Calculated properties

formula; space group; system; method; remark; result
rutile (TiO2); -; Ni_Ti center, charge -2, spin 1, about D2h symmetry, nucleus: Ti with 6 O at 1.87 to 2.01 Å, 2.9 Å from the atom with the most spin, mean of 2 alike; PBEsol on HSE06 geometries; hardly checked against measurements for such a metal; "isotropic ⁴⁷Ti hyperfine coupling a 0.45 MHz; axial ⁴⁷Ti hyperfine coupling b (A∥ = a + 2b) -0.15 MHz"
gaseous CrCl4; -; name: chromium tetrachloride; G0W0@ωB97X-D3(BJ)//ωB97X-D3(BJ); not checked against measurements; "binding energy of occupied level 7 (counted from the highest, with levels of like energy grouped) 14.4 eV; binding energy of occupied level 8 (counted from the highest, with levels of like energy grouped) 14.4 eV; binding energy of occupied level 9 (counted from the highest, with levels of like energy grouped) 25.4 eV; binding energy of occupied level 10 (counted from the highest, with levels of like energy grouped) 25.8 eV"
Cu-for-Mo substitution at the CSL interface of tetragonal MoSi2(110) and TiN(111) (N-terminated); -; solute coverage 1 atom per 0.71 nm², 4:9 coincidence cell, 0.1° rotation, TiN strained 0.9% and 0.6%; RPBE; "the same calculation in r2SCAN missed its lab check; an idealized interface, with no sites tried inside the TiN; the fracture surfaces are metastable"; Rice-Wang change in the work of separation per solute atom (negative if embrittling) (solute on the MoSi2 fracture surface) -1.56 eV
manganese interstitial in hydrogenated SiCN glass, 39 at.% hydrogen; -; electron chemical potential at midgap; DD-PBE0 on r2SCAN geometries; "not checked against measurements; the glass is a bond-switching model; no lower charge was tried"; most stable charge state 0.00 e
OH-bearing amorphous SiO2 in reconstructed form, with HF added at 4.1 per nm²; -; recoil ejection of H2O from the surface, non-covalently held H2O with H on top, kicked as one body along the outward normal with 1.048 eV, 1.45 nm² cell, 0 K, one trajectory; r2SCAN molecular dynamics; "may be off, as the trajectory didn't conserve energy well; a learned potential made the glass"; "gain in potential energy (at 16.3 fs) 0.11 eV; gain in potential energy (at 32.8 fs) 0.26 eV; gain in potential energy (at 50.8 fs) 0.40 eV; gain in potential energy (at 70.3 fs) 0.48 eV; gain in potential energy (at 92.8 fs) 0.57 eV; gain in potential energy (at 118.3 fs) 0.65 eV"
2H-MoSe2; -; Ag_Mo center; DD-RSH-CAM; "not converged with the cell's size; less sure for a partly filled d or f shell"; "transition level above valence band (+1/0) 0.17 eV; transition level below conduction band (+1/0) 1.21 eV"
m-HfO2; -; Hg_Hf center, charge -1, spin 1/2, about C1 symmetry, nucleus: O with 3 Hf at 2.14 to 2.21 Å and 1 Hg at 2.21 Å, 4.36 Å from the atom with the most spin; r2SCAN on HSE06 geometries; in a test radical the isotropic part was over 25% off the all-electron value; "isotropic ¹⁷O hyperfine coupling a -33.8 MHz; axial ¹⁷O hyperfine coupling b (A∥ = a + 2b) -17.8 MHz"
reaction MoCl4* + SiI3* → MoCl3* + SiClI3* on tetragonal MoSi2(110) with a mixed Mo/Si termination; -; -; RPBE//rev-vdW-DF2; this method puts whole depositions too far uphill; reaction energy (each species adsorbed separately) 0.77 eV
formation of Pt(CH2)(CH3)(CO)2 and H2O from Pt(CH3)2(CO)2 and OH via gas-phase abstraction; -; -; transition-state theory with Eckart tunneling on PW6B95-D3(BJ)//ωB97X-D3(BJ); "not checked against measurements; overstated, as the saddle lies below the reactants"; "log10 of the rate constant in cm³ molecule⁻¹ s⁻¹ (100 °C, high-pressure limit) -11.2; log10 of the rate constant in cm³ molecule⁻¹ s⁻¹ (200 °C, high-pressure limit) -11.5; log10 of the rate constant in cm³ molecule⁻¹ s⁻¹ (300 °C, high-pressure limit) -11.6; log10 of the rate constant in cm³ molecule⁻¹ s⁻¹ (400 °C, high-pressure limit) -11.7"
NiAl; Pm-3m; under a constant hydrostatic tension of 2 GPa, in tension along [100], other stresses relaxed, stress and strain counted from the hydrostatic state; DFT (r2SCAN); past the first instability in r2SCAN; "shortest Ni-Ni distance (among the unstrained crystal's neighbours, at the highest stress) 2.55 Å; longest Ni-Ni distance (among the unstrained crystal's neighbours, at the highest stress) 4.59 Å; shortest Al-Al distance (among the unstrained crystal's neighbours, at the highest stress) 2.55 Å; longest Al-Al distance (among the unstrained crystal's neighbours, at the highest stress) 4.59 Å; shortest Ni-Al distance (among the unstrained crystal's neighbours, at the highest stress) 2.92 Å; longest Ni-Al distance (among the unstrained crystal's neighbours, at the highest stress) 2.92 Å"
cubic CdS; #216; under (111)[11-2] shear, all other stress components relaxed; DFT (r2SCAN); -; shear modulus (at small strain) 11.8 GPa
hydroxylated α-Al2O3(1-102) (4.1 nm⁻² terminal OH, 4.1 nm⁻² bridging OH); -; etch step *Al + *OH + HF(g) + NH3(g) → *Al-F + H2O(g) + NH3(g) (HF turning OH into H2O, with NH3 as the proton's relay), simulation cell of 1.22 nm²; r2SCAN+rVV10; the saddle covers only a later part of the step; "zero-point correction to the activation barrier (from the start of the path) -0.05 eV; zero-point correction to the transition-state energy (relative to the separated reactants) 0.21 eV"